Q: What does r2SCAN+rVV10 give for a surface Al atom (bonded to 3 N, and to Br of the adsorbate; 1.7 Å below the adsorbate-free surface's top heavy atom) beside reacted HBr (split into Br (on Al) and H (on F)) on AlN(0001) with 3/4 ML of F (1 ML = one per top-layer Al atom) (θ = 1.00 nm⁻²) (remark: the slab has an unscreened polarization field; other products may be lower)?
A: The shortest bond length Al-N is 1.89 Å, the longest bond length Al-N is 1.91 Å and the bond length Al-Br (to the adsorbate) is 2.38 Å.